{"formula": "CdCuTeI", "sg": "P3m1", "xc": "r2SCAN with spin-orbit coupling", "single-axis share of the spin texture at the conduction band minimum in r²SCAN [%]": 50, "conduction-band-edge spin splitting calculated with r²SCAN [meV]": 0.000, "valence-band-edge spin splitting calculated with r²SCAN [meV]": 1, "r2SCAN valence-band split-off energy [eV]": 0.433, "r2SCAN k-linear spin-splitting coefficient at the CBM [eV Å]": 0.24}
{"formula": "orthorhombic zinc chloride", "xc": "r2SCAN", "magnetic moment [μ_B/atom]": 0.00}
{"formula": "ZrTe2Br2", "sg": "C2/m", "xc": "r2SCAN+rVV10", "crystallographic density Dx [g/cm³]": 5.45, "cohesion energy [eV/atom]": 3.89}
{"formula": "Ba2O3", "sg": "P4mm", "xc": "r2SCAN, of the electrons alone, at long wavelengths", "RI": 1.887, "Δn": 0.066}
{"formula": "Be2MgCl6", "sg": "P21/c", "xc": "r2SCAN+rVV10", "crystallographic density Dx [g/cm³]": 2.27, "energy relative to the most stable decomposition products [meV/atom]": 35, "cohesion energy [eV/atom]": 3.79}
{"formula": "defect chalcopyrite Al2HgS4", "xc": "a calculation of effective masses (r2SCAN on HSE06's structure, without spin-orbit coupling)", "magnitude of the exchange splitting of the valence band edge [eV]": 0.00}
{"formula": "shandite-type Tl2Pd3S2", "xc": "r2SCAN+rVV10", "calculated band gap [eV]": 0.00}
{"formula": "La2TeF4", "sg": "R-3m", "xc": "HSE06", "calculated direct band gap [eV]": 3.22}
{"formula": "Hg2PbS3", "sg": "C2", "xc": "r2SCAN with spin-orbit coupling", "valence-band-edge valley splitting calculated with r²SCAN [meV]": 9}
{"formula": "sodium orthoniobate (Na3NbO4)", "sg": "C2/m", "xc": "r2SCAN+rVV10", "calculated band gap [eV]": 4.61}
{"formula": "Sn2LiRbO3", "sg": "R-3c", "xc": "r2SCAN+rVV10", "V/N [Å^3/atom]": 19.3}
{"formula": "WSb2O6", "sg": "P21/c", "xc": "r2SCAN+rVV10", "magnetic moment [μ_B/atom]": 0.00}
{"formula": "GaSCl", "sg": "Pnnm", "xc": "an independent-particle absorption spectrum (r2SCAN+D4, shifted to HSE06's gap)", "E(α = 1 μm⁻¹) [eV]": 4.44, "high-frequency dielectric constant ε∞ in the independent-particle approximation": 4.16, "polarization anisotropy of the absorption onset [eV]": 0.03, "calculated absorption onset relative to the band gap [eV]": 0.11}
{"formula": "In2BaTe4", "sg": "I422", "xc": "HSE06", "calculated direct band gap [eV]": 1.92}
{"formula": "Th3B2C3", "sg": "P2/m", "xc": "r2SCAN", "V/N [Å^3/atom]": 16.2}
{"formula": "Cd2Sr3", "sg": "P4/mbm", "xc": "r2SCAN", "width of the energy window where the principal components of Re ε differ in sign [eV]": 0.00, "chroma C*": 1, "CIE 1976 lightness (L*)": 89, "a* (redness/greenness)": -1, "CIE b*": 0.00, "smallest eigenvalue of the plasma frequency tensor [eV]": 2.95}
{"formula": "HfVNiRh5", "sg": "P4/mmm", "xc": "r2SCAN", "enthalpy of formation [eV/atom]": -0.59}
{"formula": "PdK3C2F", "sg": "P4/mmm", "xc": "r2SCAN+rVV10", "calculated band gap [eV]": 1.16}
{"formula": "KIrTe2", "sg": "P-3m1", "xc": "r2SCAN+rVV10", "V/N [Å^3/atom]": 27.7}
{"formula": "lithium tetraiodoaluminate (LiAlI4)", "sg": "Pmn21", "xc": "r2SCAN+rVV10", "magnetic moment [μ_B/atom]": 0.00}
{"formula": "In(SH)S", "sg": "Pmn21", "xc": "r2SCAN", "max. k_t² [%]": 15.1, "largest d33 over all crystal orientations [pC/N]": 32.6, "maximum longitudinal piezoelectric constant e33 [C/m²]": 0.55, "maximum e31,f [C/m²]": 0.71, "maximum piezoelectric voltage constant g33 [mV m/N]": 314.7, "(e31,f²/ε)_max [GPa]": 4.9}
{"formula": "hafnium trisulfide (HfS3)", "sg": "P21/m", "xc": "r2SCAN+rVV10", "electron density-of-states effective mass [m₀]": 1.36, "lightest principal electron mass [m₀]": 0.28, "effective electron mass mn* in the direction of largest mass [m₀]": 14.23, "interband spacing to the next-higher band at the electron band edge [eV]": 0.79, "density of states effective mass of holes mdh [m₀]": 2.13, "mh* along the lightest direction [m₀]": 0.41}
{"formula": "SiHBr", "sg": "Pmmn", "xc": "r2SCAN+D4", "calculated band gap [eV]": 2.73}
{"formula": "rubidium indium diselenide (RbInSe2)", "sg": "I-42d", "xc": "HSE06", "calculated band gap [eV]": 2.17}